Calculated properties

ZnFePO5 in P-1, neutral Fe vacancy (site 1 of 2), 32-atom cell by HISS => calculated max. energy gap near E_F 2.256 eV, calculated E_LUMO − E_HOMO 2.256 eV, total magnetic moment per cell 4 μB, largest local spin magnetic moment μ_spin 3.564 μB
ordered AlAs0.5Sb0.5 in C2/m, Se on the Sb site (Se_Sb), on 1 of 18 sublattice sites by GGA-PBEsol (remark: doubtful) => substitution energy E_sub -1.28 eV
GaPd4La2As3 in P-4m2, neutral interstitial B atom (B_i), 30 atoms/cell by r²SCAN => maximum host-atom displacement 0.805 angstrom
antiperovskite Sr3SnO in Pm-3m, Ag substituting for Sr, 1 in 24 by GGA-PBEsol (remark: doubtful) => substitution energy E_sub 1.78 eV
CaYRhPd in F-43m by optB88-vdW => electronic density of states near the Fermi level (within about 0.4 eV) 0.459 states/eV per atom
RhPS in P2_13 by r²SCAN => calculated energy gap 1.68 eV
ordered Sn0.2Ge0.4Si0.4 in Imm2, neutral Ge on the Sn site (Ge_Sn) (site 2 of 2), 30 atoms/cell by GGA-PBEsol => electronic density of states near the Fermi level (within about 0.4 eV) 0.058 states/eV per atom
K4OBr2 in I4/mmm by HSE => calculated max. energy gap near E_F 2.190 eV, calculated E_LUMO − E_HOMO 2.190 eV
In2Ba3P4 in C2/c by GGA-PBEsol => calculated max. energy gap near E_F 1.131 eV, calculated E_LUMO − E_HOMO 1.131 eV
Hf4GeC2P in P-6m2, B on the C site (B_C), on 1 of 8 sublattice sites by GGA-PBEsol => electronic density of states near the Fermi level (within about 0.4 eV) 0.322 states/eV per atom
Zn2CuAg in I-4m2 by r²SCAN => length of lattice vector a 3.706 angstrom, cell parameter along the c axis 8.191 angstrom
NbAsSe in Immm by r²SCAN => atomic volume 19.0 Å³ per atom
Al6InSb7 in R3m, neutral Sb vacancy (V_Sb) (site 6 of 7), vs. pure elements, 42 atoms/cell by r²SCAN => energy of formation 3.89 eV
CuYO3 in Pnma, neutral O self-interstitial (O_i), 40 atoms/cell by r²SCAN => total magnetic moment per cell 0.000 μB
ordered Sn0.5Ge0.5 in R-3m, Al on the Sn site (Al_Sn) (next to 4 Ge), on 1 of 16 sublattice sites by GGA-PBEsol => substitution energy E_sub -0.06 eV
beta-indium monoselenide in P6_3/mmc, Zn on the Se site (Zn_Se), on 1 of 16 sublattice sites by rVV10 (remark: doubtful) => substitution energy E_sub 2.25 eV